[GGA-PBE] ordered SrHf0.5Ti0.5O3 (P4/mmm, No. 123), +4.5% equibiaxial strain in (110): average electron effective mass = 0.75 mₑ
[r²SCAN] SnGeSi4 (P3m1, No. 156): average electron effective mass = 0.28 mₑ
[DFT-LDA] titanium orthosilicate (P-421m, No. 113): average electron effective mass = 2.00 mₑ
[GGA-PBE] BiAsO4 (I41/a): average electron effective mass = 0.58 mₑ